PBE0-D3(BJ)//ωB97X-D3(BJ) run on gas-phase dissociative ionization e⁻ + AlMe2(OEt) → AlMe(OEt)⁺ + CH3 + 2 e⁻ (remark: not checked against measurements) finished: thermochemical onset at 0 K = 9.77 eV
r2SCAN+rVV10 run on CO on Ir(111) precovered with 0.25 ML O in fcc sites, (2×2) cell, adsorbed without dissociation, 0.98/nm² finished: q_ads (Bader, net) = -0.08 e, work function shift upon adsorption = 0.09 eV
DD-r2SCAN run on beta-Ga2O3 [C2/m], tungsten substituting for gallium (WGa), gallium site having 6 oxygen neighbours, mean distance 2.00 Å, excess of spin-up over spin-down worth 0 μB at charge +3 and 1 μB at charge +2 (remark: from an extrapolated curve; such barriers missed their lab check, and real ones can be far lower) finished: height of the crossing point above the initial-state minimum in the configuration coordinate diagram, electron capture at q = +3 = 0.77 eV
RPBE//rev-vdW-DF2 run on the reaction HI* + Cl* → HCl* + I* on Rh(111) (remark: not checked against measurements) finished: reaction energy E_rxn, non-interacting separate adsorbates = -0.55 eV
B2GP-PLYP-D3(BJ)//ωB97X-D3(BJ) run on dipolar dissociation (DD) channel e⁻ + FeOF → F⁻ + [FeO]⁺ + e⁻ (gas phase) (remark: not checked against measurements; a ground state's spin is unsure) finished: thermochemical onset at 0 K = 10.19 eV
PBE0-D3(BJ)//ωB97X-D3(BJ) run on gas-phase dissociative electron attachment e⁻ + Hf(NMe2)3(OMe) → Hf(NMe2)3 + OCH3⁻ (remark: not checked against measurements) finished: thermochemical onset at 0 K = 3.67 eV
HSE06 on r2SCAN+rVV10 geometries run on Nd_Li point defect in R3c LiNbO3, located at the 180° domain wall with wall plane (11-20), Y wall, q = +2, defect at rhombohedral fractional coordinates (0.25, 0.25, 0.25) of the non-polar parent, wall area per defect 82 Å² (remark: not checked against measurements; uncorrected for its images' field, which can attract the wall) finished: barrier to the wall stepping through the defect in the more favorable direction = 0.015 eV, migration barrier for the domain-wall step through the defect, harder direction = 0.035 eV, largest overall uphill energy for the domain wall to get past the defect, easier of the two directions = 0.277 eV, overall activation energy for the domain wall to cross the defect, harder direction = 0.277 eV
DFT (LDA) run on wurtzite-type Al0.67Sc0.33N with boron substituted on 16.7% of the cation sites, (0001) film, +2% biaxial strain, Al24Sc16B8N48 SQS cell, homogeneous polarization switching via the h-BN-like structure (remark: not checked against measurements) finished: ferroelectric switching barrier = 186.2 meV per formula unit, energy of the polarization-reversed state with respect to the starting state, for a fixed dopant arrangement = 44.4 meV per formula unit
HSE06-D3(BJ)//r2SCAN+rVV10 run on AlN(0001) with 3/4 ML NH2 and 1/4 ML NH3 on the top-layer Al atoms, reaction MoCl5 → MoCl4(NH)* + Cl* (in which its Mo-Cl bond parts, with what it took from the surface in brackets), simulation cell cross-section 1.00 nm² (remark: r2SCAN+rVV10 missed its lab check on barriers; other bonds change too; the polar slab has an unscreened field) finished: TS energy relative to separated reactants = -0.03 eV
B2GP-PLYP-D3(BJ)//ωB97X-D3(BJ) run on the gas-phase dissociative electron attachment e⁻ + TaMe5 → TaMe4 + CH3⁻ (remark: not checked against measurements; a structure keeps a stray imaginary mode) finished: thermochemical onset at 0 K = 2.45 eV
r2SCAN + Boltzmann transport with a constant mean free path run on Ir3La [R-3m], r2SCAN-relaxed structure (remark: not checked against measurements) finished: relative resistivity change in a transverse magnetic field (orbital effect, averaged over three axes, B times mean free path of 100 T nm) = 3.9 %, relative resistivity change in a transverse magnetic field (orbital effect, averaged over three axes, B times mean free path of 1000 T nm) = 82 %, orbital Δρ_∥/ρ_0 averaged over three axes at Bℓ = 100 T·nm = 1.9 %, orbital Δρ_∥/ρ_0 averaged over three axes at Bℓ = 1000 T·nm = 31 %
r2SCAN-D4//ωB97X-D3(BJ) run on gas-phase negative ion formation via e⁻ + CoH(CO)2 → Co(CO)2⁻ + H (remark: not checked against measurements; a ground state's spin is unsure) finished: thermochemical onset at 0 K = 1.16 eV
rev-vdW-DF2 run on Ta in place of one Mo atom in the top plane of the stepped Mo(321) surface finished: vertical position of Ta above the clean surface's outermost atoms = 0.10 Å, off-center displacement of Ta = 0.10 Å, shortest Ta–Mo distance = 2.62 Å, atoms-in-molecules (AIM) charge of tantalum = 0.27 e, maximal displacement magnitude among host atoms = 0.03 Å
PBEsol on r2SCAN geometries run on ZnSe [F-43m], interstitial He at the intrinsic stacking fault on (111), charge 0 (remark: not checked against measurements) finished: minimum segregation energy over the fault sites (E_seg < 0 when bound) = -0.142 eV
HSE06 ΔSCF run on amorphous HfO2 on an amorphous In2O3 substrate, O atom (bonded to 3 In at 2.05 to 2.16 Å; 2.5 Å from the defect's centre; 2.7 Å into the amorphous In2O3 from the interface) at an O vacancy with added NH (charge +2; 1.3 Å into the amorphous In2O3 from the interface) in a stack (remark: atoms' shifts narrowly missed their lab check; one small model of the interface; includes a wider rearrangement of the stack) finished: O 1s chemical shift relative to the same atom in the absence of the defect = 0.02 eV
harmonic transition-state theory on optB88-vdW//rev-vdW-DF2 run on reaction Co(iPr-dad)* → Co(CH3CH(CH3)NCHCHNC(CH3)CH3)* + H* on Al/Co-terminated CoAl(110), iPr-dad: 1,4-diisopropyl-1,4-diazabutadiene (remark: the same calculation in rev-vdW-DF2 missed its lab check on barriers) finished: log10 of the forward rate constant in s⁻¹ at 200 °C = 12.2, log10 of the forward rate constant in s⁻¹ at 300 °C = 12.3, log10 of the forward rate constant in s⁻¹ at 400 °C = 12.4, log10 of the reverse rate coefficient in s⁻¹ per surface site at 300 °C, for unit coverages of the reacting species = 7.9
RPBE//rev-vdW-DF2 run on bond scission of adsorbed CH3CCH that gives CH3C* and CH* on Si-terminated C54-type TiSi2(111) finished: forward barrier E_a,fwd, referenced to the adsorbed reactant = 1.45 eV, transition-state level on the energy profile, with the gas-phase reactant as zero = -0.09 eV
r2SCAN + transition-state theory with r2SCAN vibrations run on the Cu adatom on Al/Cu-terminated C2/m CuAl(001), ideal cut, lowest-energy termination, cell with β = 125° (remark: this method missed its lab check on pure metals' adatoms) finished: log₁₀(D_∥ / cm² s⁻¹) of the defect at 300 °C, parallel to [0-10] = -9.1, decimal logarithm of the thickness-weighted surface mass diffusivity δD in cm³/s at 100 °C, [0-10] direction, in the stoichiometric crystal = -32.5, decimal logarithm of the thickness-weighted surface mass diffusivity δD in cm³/s at 300 °C, [0-10] direction, in the stoichiometric crystal = -24.7, decimal logarithm of the thickness-weighted surface mass diffusivity δD in cm³/s at 400 °C, [0-10] direction, in the stoichiometric crystal = -22.5
harmonic transition-state theory on RPBE//rev-vdW-DF2 run on reaction Ti(CH3CH(CH3)O)4(NH)* + H* → Ti(CH3CH(CH3)O)3(NH)* + CH3CH(CH3)OH* on N/Ti-terminated TiN(100) (remark: the saddle is only one stage's, and another may be higher; DFT didn't follow the whole path) finished: log10 of the forward rate constant in site⁻¹ s⁻¹ at 200 °C and unit coverages = 7.4, log10 of the forward rate constant in site⁻¹ s⁻¹ at 300 °C and unit coverages = 8.4, log10 of the forward rate constant in site⁻¹ s⁻¹ at 400 °C and unit coverages = 9.1, log10 of the reverse rate coefficient in s⁻¹ per surface site at 300 °C, for unit coverages of the reacting species = 9.3
optB86b-vdW run on SnS2/Ga2S3 heterobilayer with polar α-In2Se3-type Ga2S3, 1×1 SnS2 on the octahedral side of a 1×1 polar layer, the latter strained to match with its dipole pointing away from the interface (remark: not checked against measurements) finished: valence band maximum with respect to the top-surface vacuum level = -6.900 eV, CBM energy referenced to the top-surface vacuum level = -5.458 eV
optB88-vdW//rev-vdW-DF2 run on CH3CH2CH2(ads) → CH3CH2CH(ads) + H(ads) on Ni-terminated δ-Ni2Si(100) (axes b < a < c) (remark: the same calculation in rev-vdW-DF2 missed its lab check) finished: forward barrier E_a,fwd, referenced to the adsorbed reactant = 0.64 eV
r2SCAN with semicore states run on low-density a-InGaZnO4 (ρ = 4.75 g/cm³), O atom (bonded to 1 Ga and 2 Zn at 1.82 to 1.98 Å), no defects, quench #3 (remark: such values missed their lab check; a learned potential made the glass; the sign means little, as η is near 1) finished: oxygen-17 quadrupolar coupling C_Q = -3.76 MHz
RPBE//rev-vdW-DF2 run on reaction CH2NC* → CH2* + CN* on Si-terminated IrSi(011) (axes b < a < c) (remark: not checked against measurements) finished: reaction energy E_rxn, non-interacting separate adsorbates = 0.30 eV
ωB97M-V//ωB97X-D3(BJ) run on the gas-phase dissociative ionization e⁻ + AlH2(NH2) → AlH(NH2) + H⁺ + 2 e⁻ (remark: not checked against measurements) finished: thermochemical onset at 0 K = 17.18 eV